r2SCAN meta-GGA gives an O atom (bonded to 2 In and 1 Ga; 3.09 Å from the defect) at an O vacancy holding one H (charge +1; as H on metal; the missing O was bonded to 2 In and 1 Ga; nearest metals Ga at 1.8 Å, In at 2.2 Å, In at 3.0 Å, Ga at 3.7 Å and Ga at 3.7 Å) in a-InGaZnO4 (remark: not checked against measurements; a learned potential made the glass; without the cell's charged background, about 0.2 eV higher per unit of positive charge; with the core hole its sign may differ) an initial-state O 1s core-level binding energy shift relative to the O average in the defect-free film of -0.32 eV and an initial-state O 1s core-level binding energy shift relative to the same atom in the defect-free structure of -0.01 eV.